According to DFT-PBEsol, NaN3 (C2/m) has a relative energy vs. the R-3m polymorph of -0.01 meV per atom. According to PBEsol+D3(BJ), Bi2Se2Te (#71) has a relative energy vs. the R-3m polymorph of 102.8 meV per atom. At the hybrid DFT (HSE06) level, boron monoselenide (#42) (remark: doubtful: it includes the strain energy of another functional's geometry) shows a relative energy vs. the R-3m polymorph of 15.16 meV per atom. At the DFT-PBEsol level, Ba2STe (#160) shows a relative energy vs. the R-3m polymorph of 51.68 meV per atom. According to PET-OMat-S (machine-learned potential), indium monosulfide (#216) (remark: doubtful: it includes the strain energy of another functional's geometry) has a relative energy vs. the R-3m polymorph of 260.8 meV per atom. At the hybrid DFT (HSE06) level, Sc2C (Pnnm) (remark: doubtful: it includes the strain energy of another functional's geometry) shows a relative energy vs. the R-3m polymorph of 115.3 meV per atom. At the MS0 level, Ba2SeTe (P4/mmm) shows a relative energy vs. the R-3m polymorph of 23.69 meV per atom. According to DFT (r2SCAN), AgAlS2 (R3m) has a relative energy vs. the R-3m polymorph of 34.99 meV per atom.